Calculated properties

formula, space group, system, method, remark, aluminum-27 A-tensor principal value closest to zero [MHz], aluminum-27 A-tensor principal value ranked second by magnitude [MHz], ²⁷Al principal hyperfine constant Aii (largest in magnitude) [MHz]
wurtzite AlN, P63mc, "O on N's site next to Zr on Al's site, charge 0, spin 1, about Cs symmetry, nucleus: Al with 4 N at 1.85 to 1.90 Å, 3.33 Å from the atom with the most spin", HSE06, the ground state is unsure; the isotropic part lacks core polarization, 4.35, 4.85, 5.65